Calculated properties

| crystal | symmetry | case | theory | remark | average volume per atom [A^3/atom] |
|---|---|---|---|---|---|
| Rh3Al2In | P4/mmm | - | PBEsol | - | 14.2 |
| SrCa3O4 | P-43m | - | PBEsol | - | 18.3 |
| Si2Se | Cmcm | at 2 GPa | rVV10 | - | 22.3 |
| NiIr$_{2}$La$_{2}$ | Immm, #71 | +4.5% isotropic strain within the (001) plane | PBEsol | - | 21.4 |
| Hf2Ti2In | Immm | - | HSE06 | - | 20.2 |
| Ga$_{3}$In$_{3}$Sb$_{2}$P$_{4}$ | Cm, #8 | +0.8% isotropic strain within the (001) plane | r²SCAN | - | 25.8 |
| Sn$_{3}$Ti$_{2}$S$_{7}$Se$_{3}$ | P3m1, #156 | uniaxial strain ∥ [11-20]: +0.75% | PET-OMAD-S+D3(BJ) (machine-learned potential) | doubtful | 20.4 |
| ZnSiP$_{2}$ | Cm, #8 | - | PET-OMAD-S+D3(BJ) (machine-learned potential) | - | 18.2 |